Formula, Symmetry, System, Functional, Remark, Result
hexagonal La2O3, P-3m1, "Y on La's site next to interstitial O, charge -2, on the O site with 4 La at 2.37 to 2.45 Å, atom: Y with 5 O at 2.21 to 2.33 Å, part of the defect", r2SCAN ΔSCF, "such values missed their lab check, which had only other elements", "Y 3d binding energy minus that of yttrium substituting for lanthanum in charge state 0 -0.59 eV; initial-state term of ΔEB(Y 3d) (reference: Y on the La site, defect charge 0) -0.66 eV; final-state relaxation contribution to the Y 3d BE shift (reference: Y on the La sublattice at charge 0) 0.07 eV"
cubic yttrium oxide, "Ia-3, No. 206", "(Si_Y + Zr_Y) complex, ground-state configuration in each charge state", HSE06, not checked against measurements, "relaxation volume in charge state -1 with the Fermi level at the valence band maximum -0.1 Å³; relaxation volume of the defect with charge -1, electron chemical potential at the CBM -4.8 Å³"
Sn-substituted Ruddlesden-Popper Sr4Ti3O10 (2 Sn on Ti sites per 2 f.u.), -, "lowest arrangement found, stress-free, space group Cmce, the ideal Ruddlesden-Popper cell's axes a ≤ b", PBEsol on r2SCAN+rVV10 geometries, not checked against measurements; the Ruddlesden-Popper cell can't hold tilts that may lower it; functionals give different space groups, average Born effective charge of Sr along the a axis 2.44 e; site-averaged b-axis Born effective charge of strontium 2.44 e; mean Born effective charge Z*cc of Sr 2.68 e; average Born effective charge of Ti along the a axis 6.98 e; site-averaged b-axis Born effective charge of titanium 6.98 e; mean Born effective charge Z*cc of Ti 5.49 e
Ga7AlAs8, F-43m, "Be on Al's site, an ordered alloy", r2SCAN with HSE06 band edges + a hydrogenic model with r2SCAN's band mass, "spin-orbit coupling matters here, and is left out; this method missed its lab check", acceptor ionization energy (-/0) 0.04 eV; E_CBM - E(-/0) 1.45 eV
amorphous In-Ga oxide (In:Ga = 1:5), -, "O atom (bonded to 3 Ga; 2.92 Å from the defect) at an O vacancy holding one H (charge -1; as H on metal; the missing O was bonded to 3 Ga; nearest metals Ga at 1.8 Å, Ga at 1.8 Å, Ga at 2.6 Å, Ga at 3.4 Å and Ga at 3.5 Å)", HSE06 on r2SCAN geometries, "such values missed their lab check; a learned potential made the glass; metals trap two of the electrons, and in HSE06 such forms are almost never as stable as charge +1; includes a lasting rearrangement of the glass", NQCC C_Q for ¹⁷O 5.80 MHz
GaN(10-10) surface with one NH2 on every surface Ga atom and one H on every surface N atom, -, "etch step *Ga + *NH2 + HF(g) → *Ga-F + NH3(g) (HF turning NH2 into NH3; once the site has reacted with 1 HF), 0.99 nm² supercell", RPBE//r2SCAN+rVV10, not checked against measurements; a barrierless path may exist; a higher saddle may lie on the way; a lower path may exist; the saddle covers only a later part of the step; the saddle may be that of another motion, "E(TS) − E(adsorbed reactants) 1.11 eV; transition-state energy relative to the separated reactants 0.77 eV; overall activation energy (maximum energy rise from any state to any later state, desorption included) 1.11 eV"
BuSH adsorbed on bare monoclinic HfO2(-111), -, "coverage 0.76 per nm², intact", r2SCAN+rVV10, not checked against measurements, adsorption energy (negative if bound) -1.34 eV
"initially bare Mo(110), then modified (added H: 10.7 per nm²)", -, "recoil ejection of H from the surface, kick along the outward normal to the H atom, which has 3 H-Mo bonds to the surface and is outermost, 0.84 nm² cell at 0 K, one trajectory after a recoil of 3.305 eV", r2SCAN molecular dynamics, -, atomic-sphere magnetic moment of the H at t = 2.2 fs 0.00 μ_B; atomic-sphere magnetic moment of the H at t = 4.75 fs 0.00 μ_B; atomic-sphere magnetic moment of the H at t = 7.53 fs 0.00 μ_B; atomic-sphere magnetic moment of the H at t = 12.43 fs 0.31 μ_B; atomic-sphere magnetic moment of the H at t = 19.59 fs 0.36 μ_B
orthorhombic (Pca2_1) Hf0.5Zr0.5O2(001) ferroelectric capacitor with Ti-terminated TiN(111) electrodes at zero bias, -, "8 cation planes thick, ordered alloy, rock-salt TiN strained to fit the film, abrupt single-domain model, polarization counted from cubic fluorite, with 1 O removed for each outermost cation at its top interface, polarized away from the top interface", r2SCAN+rVV10, not checked against measurements; the film became distorted at an interface, out-of-plane electric field E_film (negative if opposed to the polarization P) -4.1 MV/cm
second transition state in the aqueous cleavage of the Si-N bond of Si(OSiH3)3-NHSiH3 (a cluster model of silicon oxynitride) by HO2⁻ (keeping its O-O bond), -, "3 further explicit waters, etchant at 1 mol/L, associative path; at this point: H transfer", B3LYP-D4/C-PCM, -, Si–N distance to the leaving group 1.888 Å; unsigned wavenumber of the imaginary mode 933 1/cm
amorphous Ga2O3 network, -, "one Ar atom, saddle-point configuration at one amorphous cell's bottleneck, nearest atom 1.81 Å from the bottleneck center in the gas-free matrix, minimum penetrant–matrix distance Ar–O 2.50 Å", r2SCAN+rVV10, "a learned potential made the glass; bonds of the glass change; what the saddle joins is unconfirmed; a lower path may be missing; the top is approximate, as no saddle converged", "guest harm. vib. freq. (highest, glass fixed) 270 1/cm; 2nd highest harmonic frequency of the guest (host atoms fixed) 250 1/cm"
"acetylacetone (enol) adsorbed on fluorinated rutile GeO2(110), with 5.6 terminal F and 5.6 bridging F per nm²", -, "coverage 0.93 per nm², intact", rev-vdW-DF2//r2SCAN+rVV10, "not checked against measurements; the gap nearly closes, so it's sensitive to the cell and method; depends on the slab's thickness", adsorption energy (negative if bound) -0.59 eV
O3 on Rh(111) at an initial Cp coverage of 1.9 nm⁻², -, 1.57 nm² surface supercell, rev-vdW-DF2, "this method missed its lab check on clean surfaces; includes a transfer of charge that depends on the cell, and is probably overstated; an adsorbed state may be short-lived; only a state on top of the layer, and a chemisorbed one may have been missed; it may split as it lands", adsorption energy E_ads (negative = bound) -0.91 eV
ordered Hf0.5Zr0.5O2, "Pc, No. 7", "(La_Hf + W_Hf) complex, polar orthorhombic phase, Hf and Zr in alternate (001) planes, charge -1, spin 1, about C1 symmetry, nucleus: Hf with 7 O at 2.04 to 2.24 Å, 3.46 Å from the atom with the most spin", PBEsol on HSE06 geometries, -, spin density integrated over the atom's Voronoi cell 0.006 electrons
hafnium incorporated at one Al lattice site 5.7 Å beneath the NiAl(100) surface (Al-terminated), -, -, RPBE on rescaled rev-vdW-DF2 geometries, the same calculation in rev-vdW-DF2 missed its lab check on pure metals; the clean slab may be magnetic, formation energy of substitutional Hf on the Al site (referenced to the elemental solids) 0.85 eV
"4H-SiC(000-1), with one H on each top C atom", -, "etch step (*Si)3CH + HF(g) + H2O(g) → (*Si)3CF + H2(g) + H2O(g) (HF replacing H, with H2O as the proton's relay), 0.98 nm² cell", r2SCAN+rVV10, on the hexagonally stacked one of this polytype's two terraces, "pre-reaction highest occupied energy level of the slab with respect to vacuum -4.09 eV; slab conduction band minimum (CBM) including surface states, relative to vacuum, before reaction -1.16 eV; highest occupied energy level of the slab relative to vacuum after the reaction step and removal of any gaseous product -4.50 eV; lowest unoccupied energy level of the slab relative to vacuum after the reaction step and removal of any gaseous product -1.63 eV"
alpha-alumina, "R-3c, No. 167", "point defect Nb_Al, charge +1, spin 1/2, about C1 symmetry, nucleus: Nb with 6 O at 1.90 to 2.09 Å, part of the defect and with the most spin", HSE06, "transition-metal guests' couplings missed their lab check; much of the isotropic part may be the PAW potential's error; the PAW potential put a test molecule's isotropic part far off; the orbital term is left out, and may be large", "⁹³Nb principal hyperfine coupling constant of smallest magnitude -128 MHz; intermediate-magnitude ⁹³Nb A-tensor eigenvalue -168 MHz; principal component of A(⁹³Nb) with the largest absolute value -486 MHz; A_iso,core(⁹³Nb) -50.1 MHz"
non-crystalline In-Zn oxide of metal composition In:Zn = 2:1, -, "In atom (bonded to 5 O; 3.93 Å from the defect) at interstitial H (charge -1; as a hydroxyl; nearest metals In at 2.4 Å, In at 2.6 Å, Zn at 2.7 Å, Zn at 2.7 Å and In at 2.8 Å)", r2SCAN, "not checked against measurements; a learned potential made the glass; it may ionize in a larger cell; metals trap two of the electrons, and in HSE06 such forms are almost never as stable as charge +1; without the cell's charged background, about 0.2 eV higher per unit of positive charge; with the core hole its sign may differ", "ΔEB(In 1s, initial state) with respect to the pristine-film In average 0.06 eV; initial-state chemical shift of the In 1s XPS binding energy from the same atom's defect-free value -0.15 eV"
"S-adsorbed NiSi(010) (14.2 atoms/nm² on the bare surface, Pnma setting with b shortest)", -, surface unit cell of 1.13 nm², rev-vdW-DF2//r2SCAN+rVV10, "a rebuilt layer, which a real surface needn't reach; the starting surface has a lower form", electron work function 4.64 eV; ΔΦ relative to the unmodified surface -0.23 eV
gas-phase dissociative electron attachment e⁻ + ScEt3 → ScEt2 + C2H5⁻, -, -, B2GP-PLYP-D3(BJ)//ωB97X-D3(BJ), not checked against measurements, minimum energy thermochemically required for the reaction at 0 K 3.24 eV
AlAs (F-43m) with Mg replacing 1.56% of the Al atoms (3.4×10²⁰ cm⁻³), -, "regularly spaced neutral dopants, constrained to the pristine r2SCAN cell, no SO coupling", TASK on r2SCAN geometries, not checked against measurements, impurity potential seen by holes 0.13 eV from EV at a crystal momentum transfer of 0.48 Å⁻¹ (rms matrix element × V_cell) 39 eV Å³
rhombohedral bismuth telluride, "R-3m, No. 166", point defect Ru_i, r2SCAN+rVV10 with HSE06 band edges, a lower state may be missing; a charge may not be stable; such peaks were too low in GaN; this method missed its lab check on levels, PL band maximum ħω_max for radiative capture of a VBM hole in charge state +1 0.46 eV
"aqueous conversion of [As(C2H4NO2)(OH)3]⁻ (seesaw, singlet, ligand bound by 1 amine N) to [AsO(C2H4NO2)(OH)]⁻ (trigonal pyramidal, singlet, ligand bound by 1 amine N)", -, "balanced by liquid water; ligand, in any protonation state: glycinate", ωB97M-V/SMD//B3LYP-D4 with no outer waters, not checked against measurements, standard Gibbs free energy change at 25 °C 10.7 kJ/mol
α-quartz silica, "P3221, No. 154", "(Ge_Si + S_O) complex, charge -1, spin 1/2, about C1 symmetry, nucleus: S with 1 Si at 2.03 Å and 1 Ge at 2.39 Å, part of the defect, 2.39 Å from the atom with the most spin", PBEsol on HSE06 geometries, "a lower, rearranged state exists; the isotropic part lacks core polarization", isotropic hyperfine parameter a for ³³S 46.2 MHz; uniaxial hyperfine constant (A∥ − a)/2 of sulfur-33 31.5 MHz
Ta(CH3)3Cl2 on Al-terminated Al3Ta(110) with 5.0 preadsorbed C2H5 per nm², -, 1.4 nm² surface supercell, rev-vdW-DF2, -, length of the Ta–C bond in the adsorbed state 2.15 Å; longest Ta-Cl bond length in the adsorbate 2.33 Å
bare monoclinic ZrO2(-111), -, "C atom (bonded to 3 H and In; C-In 2.16 Å) of intact adsorbed InMe3, coverage 0.75 per nm²", PBEsol ΔSCF on r2SCAN+rVV10 geometries, "its lab check passed, but had no case like this", "C 1s binding energy (referenced to the vacuum level of the adsorbate-free surface, calibrated to one measured line) 288.44 eV"
one adsorbed Ge atom on the bare (110) surface of InAs, -, -, PBEsol, not checked against measurements, "adatom adsorption energy, E_ads = E(slab+atom) − E(slab) − E(atom) -2.916 eV"
"Hf(NMe2)4 adsorbed on bare WC(0001), ending in W", -, associative (non-dissociative) adsorption at 1.14 nm⁻², r2SCAN+rVV10, "this method missed its lab check; at best metastable, as a reacted form is lower in r2SCAN+rVV10", adsorption energy (negative if bound) -3.99 eV
amorphous Ga-Zn oxide (Ga:Zn = 2:1), -, "Ga atom (neighbours O at 1.80, 1.81 and 1.86 Å; H at 1.61 Å; nearest metal Ga at 3.04 Å; 1.61 Å from the defect) at an O vacancy holding one H (charge +1; as H on metal; the missing O was bonded to 3 Ga; nearest metals Ga at 1.7 Å, Ga at 2.1 Å, Ga at 3.0 Å, Ga at 3.0 Å and Zn at 3.1 Å)", r2SCAN, "such values missed their lab check; a learned potential made the glass; the sign means little, as η is near 1", ⁷¹Ga NMR quadrupolar coupling parameter C_Q 11.7 MHz; EFG asymmetry parameter η 0.96
uncovered (0001) face of ruthenium, -, "band of the C-C stretch of CH bonded to two C and Ru (mixed with the skeletal bend at Ru bonded to two C and 9 Ru; the 4th highest in wavenumber of 5 such; one mode per cell) at the reacting site after the step RuCp2 → Ru(C5H5)* + C5H5*, 1.0 nm² supercell", PBEsol, such values missed their lab check in r2SCAN+rVV10; the product may have lower forms, harmonic frequency 979 1/cm
the aqueous cleavage of the Si-N bond of SiF3-N(SiH3)2 (a cluster model of silicon nitride) by HF, -, "no further explicit waters, etchant at 1 mol/L, associative path", r2SCAN-D4/SMD//B3LYP-D4, this method missed its lab check; ωB97M-V's Si-N barriers are far below those from measured etch rates, "ΔG‡(25 °C, largest rise from reactants or any earlier minimum) 85.1 kJ/mol; decadic logarithm of the Eyring–Polanyi rate per bond in s⁻¹ at 25 °C with etchant at 1 mol dm⁻³ -2.1"
zinc-blende gallium phosphide, "F-43m, No. 216", "(N_P + Va_Ga) complex, charge -3, atom: P with 3 Ga at 2.31 to 2.32 Å, 2.1 Å from the defect", PBEsol ΔSCF on r2SCAN geometries, "such values missed their lab check, which had only other elements; one k-point can split like atoms by about 0.3 eV", P 2p XPS chemical shift relative to the defect-free host -1.52 eV